First-principles data

r²SCAN+rVV10 gives a free-standing (010) film of 6 cation layers cut from polar orthorhombic (Pca21) ZrO2 (polar axis c, bare) (remark: not checked against measurements) an average bond distance in metal layer 1 counting inward from the surface (mean of top and bottom) of 2.088 Å, an average bond distance in metal layer 2 counting inward from the surface (mean of top and bottom) of 2.146 Å and an average bond distance in metal layer 3 counting inward from the surface (mean of top and bottom) of 2.154 Å. r²SCAN+rVV10 predicts that a vacuum-separated HfO2 (101) slab containing 3 cation layers and constructed from the monoclinic structure (space group P21/c) (adsorbate-free) (remark: not checked against measurements; the film left that phase as it relaxed, and what it became depends on the search) has an average bond distance in metal layer 1 counting inward from the surface (mean of top and bottom) of 2.022 Å and an average bond distance in metal layer 2 counting inward from the surface (mean of top and bottom) of 2.055 Å.